Simulation summary

compound  symmetry  system  method  remark  overall reaction energy per removed atom [eV]
unmodified α-Al2O3(0001) surface  -  reaction Al* + 3 HCl(g) + NMe3(g) → Al vacancy holding 3 H + AlCl3(NMe3)(g) at a top Al atom (originally bonded to 3 O), surface unit cell of 1.37 nm²  rev-vdW-DF2//r2SCAN+rVV10  not checked against measurements  -2.99
(111) BaF2  -  reaction Ba* + 2 F* + pyridine(g) → Ba vacancy + BaF2(py)(g) (py = pyridine) at a top Ba atom (originally bonded to 7 F), surface unit cell of 1.48 nm²  r2SCAN+rVV10  not checked against measurements  5.25
fivefold-coordinated site on GaF3(01-12)  -  reaction Ga* + 3 F* + 3 SiH4(g) → Ga vacancy + GaH3(g) + 3 SiH3F(g) at a top Ga atom (originally bonded to 5 F), surface unit cell of 2.01 nm²  rev-vdW-DF2//r2SCAN+rVV10  r2SCAN+rVV10 missed its lab check on which materials etch  2.28
fluorinated m-HfO2(-111) with 18.3 F/nm²  -  reaction Hf* + 4 F* + 3 CH3SH(g) → Hf vacancy + HfF(SCH3)3(g) + 3 HF(g) at a top Hf atom (originally bonded to 6 F; already out on the surface, 6.3 Å from its lattice site), reconstructed surface, 1.31 nm² cell  r2SCAN+rVV10  this method missed its lab check on which materials etch; the surface has many rebuilt forms, and lower ones may exist; the surface is metastable, as it has a lower form  5.31
HfF4(-111)  -  reaction Hf* + 4 F* + 2 Sn(acac)2(g) → Hf vacancy + HfF2(acac)2(g) + 2 SnF(acac)(g) at a top Hf atom (originally bonded to 6 F), 1.78 nm² cell  RPBE//r2SCAN+rVV10  r2SCAN+rVV10 missed its lab check on which materials etch  0.21
(10-10) LaCl3  -  reaction La* + 3 Cl* + H2(g) → La vacancy + LaHCl2(g) + HCl(g) at a top La atom (originally bonded to 8 Cl), surface unit cell of 1.96 nm²  rev-vdW-DF2//r2SCAN+rVV10  r2SCAN+rVV10 missed its lab check on which materials etch  6.93
amorphous HfOF2 model  -  reaction Hf* + 4 F* + PMe3(g) → Hf vacancy + HfF4(PMe3)(g) at a top Hf atom (originally bonded to 6 F), surface unit cell of 1.39 nm²  RPBE//r2SCAN+rVV10  not checked against measurements; one site of one small amorphous model  0.19
α-PdCl2(110)  -  reaction Pd* + 2 Cl* + 2 NMe3(g) → Pd vacancy + PdCl2(NMe3)2(g) at a top Pd atom (originally bonded to 4 Cl), 1.55 nm² cell  r2SCAN+rVV10  not checked against measurements  1.54
SnF4(s)  I4/mmm  etch reaction SnF4(s) + 2 NMe3(g) → SnF4(NMe3)2(g)  rev-vdW-DF2//r2SCAN+rVV10  only r2SCAN+rVV10 has a lab check's verdict  -1.17
unpassivated CaO(100) surface  -  reaction Ca* + 2 HCl(g) + TMEDA(g) → Ca vacancy holding 2 H + CaCl2(TMEDA)(g) (TMEDA = tetramethylethylenediamine) at a top Ca atom (originally bonded to 5 O), surface unit cell of 1.37 nm²  ωB97M-V//r2SCAN+rVV10  not checked against measurements  -1.87
ScF3(100) at its fivefold site  -  reaction Sc* + 3 F* + 3 H2O(g) → Sc vacancy + Sc(OH)3(g) + 3 HF(g) at a top Sc atom (originally bonded to 5 F), 1.62 nm² cell  ωB97M-V//r2SCAN+rVV10  r2SCAN+rVV10 missed its lab check on which materials etch; includes a rearrangement of the surface; the vacancy's form may be peculiar to r2SCAN+rVV10  7.24
MnCl2(s)  R-3m  etch reaction MnCl2(s) + 2 iPrOH(g) → Mn(OiPr)2(g) + 2 HCl(g)  HSE06-D3(BJ)//r2SCAN+rVV10  only r2SCAN+rVV10 has a lab check's verdict  4.25
NiCl2(10-14) with one added NiCl2 unit  -  reaction Ni* + 2 Cl* + HI(g) → NiClI(g) + HCl(g) at the added Ni atom (originally bonded to 4 Cl), surface unit cell of 1.44 nm²  r2SCAN+rVV10  this method missed its lab check on which materials etch  1.23
CrF3(01-12) at its fivefold site  -  reaction Cr* + 3 F* + HCl(g) → Cr vacancy + CrF2Cl(g) + HF(g) at a top Cr atom (originally bonded to 5 F), 1.27 nm² cell  r2SCAN+rVV10  this method missed its lab check on which materials etch; includes a rearrangement of the surface  6.09
β-phase ZrF4(-111)  -  reaction Zr* + 4 F* + 4 HI(g) → Zr vacancy + ZrI4(g) + 4 HF(g) at a top Zr atom (originally bonded to 6 F), surface unit cell of 1.80 nm²  ωB97M-V//r2SCAN+rVV10  r2SCAN+rVV10 missed its lab check on which materials etch  4.12
LaF3(s)  P-3c1  etch reaction LaF3(s) + 3 iPrOH(g) → La(OiPr)3(g) + 3 HF(g)  HSE06-D3(BJ)//r2SCAN+rVV10  only r2SCAN+rVV10 has a lab check's verdict  6.17
fivefold-coordinated site on FeF3(01-12)  -  reaction Fe* + 3 F* + Al(CH3)3(g) → Fe vacancy + FeF2(CH3)(g) + AlF(CH3)2(g) at a top Fe atom (originally bonded to 5 F), surface unit cell of 1.33 nm²  r2SCAN+rVV10  this method missed its lab check on which materials etch  3.83
(01-12) InF3  -  reaction In* + 3 F* + 2 CH3CN(g) → In vacancy + InF3(CH3CN)2(g) at a top In atom (originally bonded to 6 F), surface unit cell of 1.17 nm²  HSE06-D3(BJ)//r2SCAN+rVV10  not checked against measurements  3.14
bare NiO(100)  -  reaction Ni* + 2 HCl(g) + CO(g) → Ni vacancy holding 2 H + NiCl2(CO)(g) at a top Ni atom (originally bonded to 5 O), 1.38 nm² cell  rev-vdW-DF2//r2SCAN+rVV10  not checked against measurements; another spin state is close in energy  -0.68
(111) CaF2  -  reaction Ca* + 2 F* + 2 Si(CH3)3(OCH3)(g) → Ca vacancy + Ca(OCH3)2(g) + 2 SiF(CH3)3(g) at a top Ca atom (originally bonded to 7 F), surface unit cell of 1.52 nm²  RPBE//r2SCAN+rVV10  r2SCAN+rVV10 missed its lab check on which materials etch  4.89
AlF3(s)  R-3c  etch reaction AlF3(s) + 2 Hacnac(g) → AlF(acnac)2(g) + 2 HF(g) (acnac = 4-iminopent-2-en-2-olate)  HSE06-D3(BJ)//r2SCAN+rVV10  only r2SCAN+rVV10 has a lab check's verdict  2.23
bulk Fe2O3  R-3c  etch reaction 1/2 Fe2O3(s) + 3 Hhfac(g) → Fe(hfac)3(g) + 1.5 H2O(g)  rev-vdW-DF2//r2SCAN+rVV10  only r2SCAN+rVV10 has a lab check's verdict; another spin state is close in energy  0.04
fluorinated rutile SnO2(110), with 9.3 F per nm²  -  reaction Sn* + 4 F* + 3 CH3OH(g) → Sn vacancy + SnF(OCH3)3(g) + 3 HF(g) at a top Sn atom (originally bonded to 5 O and 1 F), 1.29 nm² cell  RPBE//r2SCAN+rVV10  r2SCAN+rVV10 missed its lab check on which materials etch; sensitive to the slab's thickness; the last uptake includes an O atom's return to its site  3.65
(110) CuCl  -  reaction Cu* + Cl* + HI(g) → Cu vacancy + CuI(g) + HCl(g) at a top Cu atom (originally bonded to 3 Cl), surface unit cell of 1.60 nm²  ωB97M-V//r2SCAN+rVV10  r2SCAN+rVV10 missed its lab check on which materials etch; the whole slab distorted, so it may not be the real surface  2.29